Formula; Space group; System; Theory; Result; lab value
HfV2O; Cmmm; -; PBEsol; min. optical phonon freq. at Γ (imag. as negative) 93.77 cm^-1; -
trigonal Ag2FrRbTe2; P-3m1; at 4.5 GPa; HSE06; min. optical phonon freq. at Γ (imag. as negative) 48.84 cm^-1; -
hexagonal GeHf2N; P6_3/mmc; +2.4% biaxial strain in the (0001) plane; PBEsol; min. optical phonon freq. at Γ (imag. as negative) 65.58 cm^-1; -
trigonal Ge3Si8Sn; P3m1; -; r2SCAN; min. optical phonon freq. at Γ (imag. as negative) 50.78 cm^-1; -
cubic Ag4BaLa; F-43m; -; HSE06; min. optical phonon freq. at Γ (imag. as negative) 56.13 cm^-1; -
tetragonal ordered Hf0.5Zr1.5Pt; P4mm; -; PBEsol; min. optical phonon freq. at Γ (imag. as negative) 71.95 cm^-1; -
monoclinic As3Nb3PSb2Ta3; C2; -2.25% biaxial strain in the (001) plane; r2SCAN; min. optical phonon freq. at Γ (imag. as negative) 86.00 cm^-1; -
cubic AlAsBa2O6; Fm-3m; -; SevenNet-0 (machine-learned potential); min. optical phonon freq. at Γ (imag. as negative) 134.1 cm^-1; -
tetragonal AgOY; P4/nmm; -; r2SCAN; min. optical phonon freq. at Γ (imag. as negative) 46.40 cm^-1; -
trigonal CoFe2Ir6; P-31m; +4.5% biaxial strain in the (0001) plane; PBEsol; min. optical phonon freq. at Γ (imag. as negative) 48.87 cm^-1; -
tetragonal Ta5W; P4/mmm; -; EAM (force field); min. optical phonon freq. at Γ (imag. as negative) 73.75 cm^-1; -
monoclinic Hg2MgS4Sn; Cm; -; PBEsol; min. optical phonon freq. at Γ (imag. as negative) 33.59 cm^-1; -
trigonal MoV5; P-3m1; -1.2% biaxial strain in the (0001) plane; PET-OMAD-S (machine-learned potential); min. optical phonon freq. at Γ (imag. as negative) 155.0 cm^-1; -
HfV2O4; Imma; -; PBEsol; min. optical phonon freq. at Γ (imag. as negative) -120.2 cm^-1; -
cubic Laves phase Cr2Nb; -; +1.6% uniaxial strain along [001]; PET-OMat-S (machine-learned potential); min. optical phonon freq. at Γ (imag. as negative) 185.5 cm^-1; -
cubic F6Se; Im-3m; at 8 GPa; LDA; min. optical phonon freq. at Γ (imag. as negative) -120.6 cm^-1; -
ZnHfN2; I41/amd; -; AM05; min. optical phonon freq. at Γ (imag. as negative) -88.75 cm^-1; -
CaPtAs2O8; C2/m; -1% biaxial strain in the (001) plane; PBEsol; "min. optical phonon freq. at Γ (imag. as negative) 41.49 cm^-1; mean clamped-ion dielectric constant 4.297; orientationally averaged refractive index in the long-wavelength limit 2.073"; -
CuAlSe2; P63/mmc; -; r2SCAN; "min. optical phonon freq. at Γ (imag. as negative) 12.66 cm^-1; mean clamped-ion dielectric constant 6.871; orientationally averaged refractive index in the long-wavelength limit 2.621"; "CuAlSe2 (I-42d): electronic permittivity 6.3 (298 K, from refractive index squared); CuAlSe2 (chalcopyrite, I-42d): refractive index 2.6"
rhombohedral C3Si5; R3m; -; PBEsol; min. optical phonon freq. at Γ (imag. as negative) 81.62 cm^-1; -
zinc-blende AlAs; F-43m; +1.5% shear strain between [001] and [110]; r2SCAN; "min. optical phonon freq. at Γ (imag. as negative) 355.5 cm^-1; isotropic average of the lattice thermal conductivity tensor at 300 K 100.8 W/(m·K); isotropic average of the lattice thermal conductivity tensor at 300 K in the absence of isotopic disorder 100.8 W/(m·K)"; unstrained AlAs (F-43m): thermal conductivity 0.91 W/(cm K)
tetragonal PdRh2; I4/mmm; -; HSE06; min. optical phonon freq. at Γ (imag. as negative) 132.0 cm^-1; -
full-Heusler Co2ScSn; -; -; PBEsol; min. optical phonon freq. at Γ (imag. as negative) 185.9 cm^-1; -
orthorhombic Al2In2NSb3; Amm2; -; LDA; min. optical phonon freq. at Γ (imag. as negative) 13.53 cm^-1; -